Calculated properties

r2SCAN with semicore states gives an O atom (bonded to 2 In, 1 Ga and 1 Zn at 1.87 to 2.36 Å) in InGaZnO4 (amorphous, low density, 5.24 g/cm³) (non-defective cell, melt-quench realization 4) (remark: such values missed their lab check; a learned potential made the glass) a ¹⁷O quadrupole coupling constant (C_Q) of 2.96 MHz.